Calculated properties

the reaction Ru(EtCp)2* → Ru(cyclo[C(CH2CH3)CCHCHCH])(EtCp)* + H* on Ru(10-15) precovered with 5.9 CO per nm², 1.69 nm² cell
functional: r²SCAN+rVV10//rev-vdW-DF2
remark: the same calculation in rev-vdW-DF2 missed its lab check on clean surfaces' barriers; the barrier may be too low, as DFT didn't follow the whole path; any barrier to entering the layer is left out
energy of the transition state relative to the gas-phase reactant: -3.26 eV

reaction Mo((CH3)3CN)2Cl2* → Mo(CH3C(CH2)(CH3)N)((CH3)3CN)Cl2* + H* on Mo(110) precovered with 9.1 NH per nm², 1.75 nm² of surface per periodic cell
functional: rev-vdW-DF2
remark: this method missed its lab check on clean surfaces' barriers; the layer has a lower arrangement that the search missed; the layer rearranges into a higher form than its reference, and a lower one may exist
energy of the transition state relative to the gas-phase reactant: -2.40 eV
energy of the transition state less that on the clean surface, both relative to the gas: 2.43 eV